Simulation summary

DFT-r2SCAN predicts that Zr8Ru3Zn [P4/mmm] (remark: the crystal is unstable) has an energy release (−ΔE) on reactive uptake of H2 of 2.12 eV per molecule.

DFT-r2SCAN gives Cs3AgF6 [I4/mmm] a volume of 22 A^3/atom.

DFT-r2SCAN gives KNiTiS3 [P21/m] a theoretical energy band gap of 0.2 eV.

RPBE gives Fe3B2 [P4/mbm] (compare: mixture) a volume calculated with the RPBE functional of 8.97 A^3/atom, a ΔEf (RPBE) of -0.277 eV per atom and a largest magnetic moment on any atom in GGA-RPBE of 2.26 μ_B.

AFQMC on cohesion (with the RPA's size correction) predicts that Ag2ZnSiTe4 [I-42m] has a cohesive energy from auxiliary-field quantum Monte Carlo of 2.877 eV per atom and a ratio of the correlation contribution to the total cohesive energy of 52 %.

diffusion Monte Carlo on cohesion (with LDA's fixed nodes, against r2SCAN+rVV10) predicts that SiTe2 [P21/c] has a cohesive energy correction ΔE_coh from diffusion quantum Monte Carlo of -0.06 eV per atom.

DFT-r2SCAN predicts that ScZr2N3 [P-3m1] has a ΔHf of -2.0 eV per atom.

DFT-r2SCAN predicts that ZrTiB4 [P6/mmm] has a ΔHf of -1.1 eV per atom.

DFT-r2SCAN predicts that Fe3Co4Ge2 [P-3m1] has a compression modulus of 180 GPa.

r2SCAN+U gives K3MoF6 [Fm-3m] a ΔHf of -2.9 eV per atom.

DFT-r2SCAN gives the (01-12) surface of Mg2AlCr3S8 [R-3m] an ionization potential (IP) of 5.9 eV.

r2SCAN+rVV10 gives sulvanite-type Cu3VTe4 a ΔHf of -0.3 eV per atom.

DFT-r2SCAN gives the (10-14) surface of ThUC2 [R-3m] a workfunction of 2.1 eV.

DD-r2SCANH gives MgCN2 [R-3m] a theoretical energy band gap of 6.6 eV.

DFT-r2SCAN gives Dy6Mn23 [Fm-3m] (remark: 4f moments left out) a net magnetization of 1.2 μB per atom. As measured, it has a saturation moment per atom of 1.78 μB.

DFT-r2SCAN predicts that KV3Se3 [P21/m] has a G of 15 GPa and an E of 39 GPa.

the RPA on formation and cohesion (on r2SCAN's orbitals) predicts that hexagonal perovskite Ba5Nb4O15 has a cohesive energy in the random-phase approximation of 6.23 eV per atom and an E_f (RPA) of -3.16 eV per atom.

DFT-r2SCAN gives the (011) surface of MnSiB [P21/m] a surface energy per unit area of 2.1 J m-2.

DFT-r2SCAN gives the (0001) surface of NaIrS2 [R-3m] an ionization potential (IP) of 1.9 eV.

G₀W₀@HSE06 predicts that KBa2Ga2F11 [I4/mmm] has a smallest direct quasiparticle gap from G0W0 on top of HSE06 of 11.59 eV and a smallest vertical gap relative to the band gap Eg, both from HSE06-based G₀W₀ of 0.05 eV.

DFT-r2SCAN predicts that Mg3BN3 [P63/mmc] has a calculated density of 2.41 g cm⁻³, a decomposition energy (negative if stable) of 16 meV/atom and a cohesion energy of 4.71 eV per atom. In the lab, Mg3BN3 (P63/mmc) shows a density of 2.39 g/cm³ (hexagonal, Mg3BN3(I), low-pressure phase).

DFT-r2SCAN predicts that HfCuGa [P63/mmc] has a ΔHf of -0.4 eV per atom.

rev-vdW-DF2 predicts that PdThSe2 [P3m1] has a ΔHf of -1.2 eV per atom.

DFT-r2SCAN gives the (221) surface of BaSrMo2O6 [Fm-3m] a surface energy per unit area of 1.6 J m-2.